Simulation summary

Task: estimate the r²SCAN+rVV10 result for the (311) surface plane of spinel CdY$_2$Se$_4$.
Answer: surface energy γ 0.75 J/m2

Q: What does r2SCAN give for the (10-10) surface of Sc2MoO6 in P321?
A: The surface energy γ is 1.07 J/m2.

Task: estimate the r2SCAN result for the (101) surface of In2TeSe4 in I4/m.
Answer: surface energy γ 0.31 J/m2

Task: estimate the r2SCAN result for the (10$\bar{1}$1) surface plane of VSc$_{17}$B$_{36}$ in R$\bar{3}$m.
Answer: surface energy γ 2.92 J/m2

Q: What does r2SCAN give for the (001) surface of CaGaP in Pnma?
A: The surface energy γ is 0.76 J/m2.

Task: estimate the r2SCAN result for the (011) surface plane of Mo$_7$Zr$_4$SeO$_{32}$ in P1.
Answer: surface energy γ 0.46 J/m2

Task: estimate the r2SCAN result for the (31-1) surface of Co5Ir2 in C2/m.
Answer: surface energy γ 2.16 J/m2

Q: What does r2SCAN give for the (110) surface plane of CdBeSi$_2$P$_4$ in I$\bar{4}$?
A: The surface energy γ is 0.93 J/m2.